HSE06 predicts that V_O with added N near the a-Al2O3/a-InGaZnO4 interface (depth in a-Al2O3 = 2.0 Å, relative to interface 1) (remark: one site in one model; a lower structure may be missing; includes a wider rearrangement of the stack; not checked against measurements) has a reaction energy of passivation with N2 as the atomic reservoir, EF at midgap of amorphous InGaZnO4 (negative if exothermic) of 1.94 eV and an energy change on passivation from NH3, evolving 3/2 H2, with the Fermi level at midgap of amorphous InGaZnO4 (exothermic < 0) of 3.06 eV.